| Compound | Symmetry | Functional | Computed band gap E_g [eV] |
|---|---|---|---|
| NpRbCs2Br6 | No. 14 | r2SCAN+U | 2.9 |